Computed values

Crystal & Space group & System & Functional & Remark & Result & measured \\
\hline
ZrNiSi₂(100) surface & Pmn2₁, No. 31 & 5.8 Å film & optB86b-vdW & - & density of states within about 0.2 eV of the Fermi level 0.649 states/eV per atom & - \\
Ni₂Cu₃(110) surface & I4/mmm, No. 139 & 5.3 Å film & GGA-PBEsol & - & density of states within about 0.2 eV of the Fermi level 1.117 states/eV per atom; spin polarisation near the Fermi level -57.58 %; largest spin moment on one atom 0.385 μB & - \\
CeSn₃ & - & (111) film, about 8 Å thick, with La for the outermost Ce & GGA-PBE & doubtful & density of states within about 0.2 eV of the Fermi level 0.842 states/eV per atom & - \\
SnPb₂SiCGe₃(010) surface & Amm2, No. 38 & 16.6 Å film & GGA-PBE & - & density of states within about 0.2 eV of the Fermi level 0.295 states/eV per atom & - \\
VMnB₂ & Amm2, No. 38 & - & LDA & - & density of states within about 0.2 eV of the Fermi level 0.650 states/eV per atom; mean Fermi velocity 2.751 10⁵ m/s; spin polarisation near the Fermi level 35.79 %; largest spin moment on one atom 1.614 μB & - \\
PtSn₄(001) surface & Ccce, No. 68 & 13.1 Å film & r²SCAN & - & density of states within about 0.2 eV of the Fermi level 0.450 states/eV per atom & - \\
HfZrN(100) surface & Pmn2₁, No. 31 & 4.9 Å film & r²SCAN & - & density of states within about 0.2 eV of the Fermi level 0.865 states/eV per atom & - \\
WRh₃(0001) surface & P6₃/mmc, No. 194 & 4.3 Å film & GGA-PBE & - & density of states within about 0.2 eV of the Fermi level 1.387 states/eV per atom & - \\
hafnium(IV) carbide & - & (001) film, about 9 Å thick, with Ta for the outermost Hf & RPBE & - & density of states within about 0.2 eV of the Fermi level 0.182 states/eV per atom & - \\
ordered W₀.₅Mo₀.₅(010) surface & Cmmm, No. 65 & 8.9 Å film & GGA-PBEsol & - & density of states within about 0.2 eV of the Fermi level 0.797 states/eV per atom & - \\
W₂MoCrN₄(010) surface & Cm, No. 8 & 4.2 Å film & r²SCAN & - & density of states within about 0.2 eV of the Fermi level 0.323 states/eV per atom; spin polarisation near the Fermi level -10.03 %; largest spin moment on one atom 1.374 μB & - \\
LaAl3 & - & (0001) film, about 9 Å thick & GGA-PBEsol & doubtful & density of states within about 0.2 eV of the Fermi level 0.556 states/eV per atom & - \\
FePt₂Ni₂ & R-3m, No. 166 & - & GGA-PBEsol & - & density of states within about 0.2 eV of the Fermi level 1.135 states/eV per atom; spin polarisation near the Fermi level -47.42 %; largest spin moment on one atom 2.713 μB & - \\
NbMoS₄ & Cm, No. 8 & - & rVV10 & - & density of states within about 0.2 eV of the Fermi level 0.557 states/eV per atom & - \\
Ta & Im-3m & (001) surface, 9.8 Å film & GGA-PBE & - & density of states within about 0.2 eV of the Fermi level 0.824 states/eV per atom & - \\
diiron arsenide & P4/nmm, No. 129 & - & r²SCAN & - & density of states within about 0.2 eV of the Fermi level 0.745 states/eV per atom; spin polarisation near the Fermi level -30.42 %; largest spin moment on one atom 2.747 μB & ordered moment = 2.05 μB (Cu2Sb type, for Fe, site M(II)) \\
ordered Si₀.₅Ge₀.₂₅Sn₀.₂₅ & R3m, No. 160 & - & GGA-PBEsol & doubtful & density of states within about 0.2 eV of the Fermi level 0.069 states/eV per atom & - \\
HfNb2 & P-3m1 & (11-20) surface, 9.4 Å film & GGA-PBEsol & - & density of states within about 0.2 eV of the Fermi level 1.411 states/eV per atom & - \\
TaRe & Cmmm, No. 65 & - & LDA & - & density of states within about 0.2 eV of the Fermi level 0.529 states/eV per atom; mean Fermi velocity 7.036 10⁵ m/s & - \\
Sn₃Bi₂(0001) surface & P-3m1, No. 164 & 7.0 Å film & GGA-PBE & doubtful: the k-mesh, or the interpolation on it, may be too coarse & density of states within about 0.2 eV of the Fermi level 0.528 states/eV per atom & - \\
HfTa₃(010) surface & Cmmm, No. 65 & 7.1 Å film & GGA-PBEsol & - & density of states within about 0.2 eV of the Fermi level 1.577 states/eV per atom & - \\
RuIr(11-20) surface & R-3m, No. 166 & 8.1 Å film & GGA-PBE & - & density of states within about 0.2 eV of the Fermi level 1.357 states/eV per atom & - \\
HfCd(110) surface & P4/nmm, No. 129 & 8.6 Å film & WC & - & density of states within about 0.2 eV of the Fermi level 0.788 states/eV per atom & - \\
pyrite-type platinum dibismuthide(001) surface & Pa-3, No. 205 & 6.7 Å film & rev-vdW-DF2 & doubtful & density of states within about 0.2 eV of the Fermi level 0.317 states/eV per atom & - \\